First-principles data

We ran r2SCAN on an O atom (bonded to 2 Ga and 1 Zn; 2.90 Å from the defect) at an O vacancy holding two H (charge 0; as two H on metals; the missing O was bonded to 2 Ga and 1 Zn; nearest metals Zn at 1.7 Å, Ga at 2.0 Å, Ga at 2.7 Å, Zn at 2.8 Å and Zn at 3.5 Å) in low-density amorphous InGaZnO₄ (5.24 g/cm³) (remark: such values missed their lab check; a learned potential made the glass; includes a lasting rearrangement of the glass) and found that its quadrupole coupling C_Q of ¹⁷O is -5.10 MHz and its field-gradient asymmetry η is 0.72.